Computed values

Q: What does r2SCAN+rVV10 give for the reaction Zn(CH3)2(g) → ZnCH3* + CH3* (dissociative adsorption; ZnCH3 goes to the Sb atom and CH3 to the Ga atom) at two bonded surface atoms (bare Ga and bare Sb) on bare GaSb(110) (periodic surface cell, 1.58 nm²)?
A: The Bader charge of reacting Sb (TS) is -0.42 e, the Bader charge of reacting Ga (TS) is 0.47 e, the Bader charge of reacting Zn (TS) is 0.77 e and the Bader charge of reacting C (TS) is -0.50 e.